Simulation summary

germanium (Ge), Sb$_{Ge}$ center, defect charge of +1 | HSE | distance from Sb to Ge (the 4 nearest Ge): 2.62 Å | stretching force constant between Sb and Ge (the 4 nearest Ge): 6.7 eV/Å²